Computed values

r²SCAN run on Cu3Ca4Si [Pmm2] finished: bare Drude plasma energy = 3.33 eV, smallest principal Drude plasma energy ħω_p = 2.01 eV, lowest volume plasmon energy E_p = 10.89 eV, LSPR quality factor −ε′/ε″ (λ = 633 nm) = 0.41, solar absorptance of an opaque sample = 43 %, visible light transmittance of a 10 nm film = 42 %
r²SCAN run on IrHf4Si [P4/mcc] finished: bare Drude plasma energy = 2.59 eV, smallest principal Drude plasma energy ħω_p = 2.28 eV, lowest volume plasmon energy E_p = 16.31 eV, LSPR quality factor −ε′/ε″ (λ = 633 nm) = 0.10, solar absorptance of an opaque sample = 42 %, visible light transmittance of a 10 nm film = 27 %
r²SCAN run on Pu2HgO2 [I4/mmm] finished: bare Drude plasma energy = 2.09 eV, lowest volume plasmon energy E_p = 13.96 eV, LSPR quality factor −ε′/ε″ (λ = 633 nm) = 0.44, solar absorptance of an opaque sample = 52 %, visible light transmittance of a 10 nm film = 58 %, absorptive part ε_2 of the interband dielectric function averaged from 800 to 2500 nm = 24
r²SCAN run on InSc2S4 [Fd-3m] finished: bare Drude plasma energy = 2.53 eV, lowest volume plasmon energy E_p = 18.11 eV, solar absorptance of an opaque sample = 76 %, visible light transmittance of a 10 nm film = 86 %, absorptive part ε_2 of the interband dielectric function averaged from 800 to 2500 nm = 4.4
r²SCAN run on AuTa14S2 [R-3] finished: bare Drude plasma energy = 2.06 eV, smallest principal Drude plasma energy ħω_p = 1.97 eV, lowest volume plasmon energy E_p = 22.15 eV, solar absorptance of an opaque sample = 41 %, visible light transmittance of a 10 nm film = 18 %, bandwidth of hyperbolic dispersion = 0.00 eV
r²SCAN run on Al2Pt3Pd3 [Pmmm] finished: bare Drude plasma energy = 4.90 eV, smallest principal Drude plasma energy ħω_p = 4.67 eV, solar absorptance of an opaque sample = 38 %, visible light transmittance of a 10 nm film = 14 %, bandwidth of hyperbolic dispersion = 0.00 eV, absorptive part ε_2 of the interband dielectric function averaged from 800 to 2500 nm = 28
r²SCAN run on Ga4Ir3RhY2 [P-4m2] finished: bare Drude plasma energy = 4.14 eV, smallest principal Drude plasma energy ħω_p = 3.36 eV, lowest volume plasmon energy E_p = 13.91 eV, LSPR quality factor −ε′/ε″ (λ = 633 nm) = 0.10, solar absorptance of an opaque sample = 41 %, visible light transmittance of a 10 nm film = 23 %
r²SCAN run on TaHfB3 [Cmcm] finished: bare Drude plasma energy = 4.27 eV, smallest principal Drude plasma energy ħω_p = 3.95 eV, lowest volume plasmon energy E_p = 22.87 eV, solar absorptance of an opaque sample = 44 %, visible light transmittance of a 10 nm film = 23 %, bandwidth of hyperbolic dispersion = 0.00 eV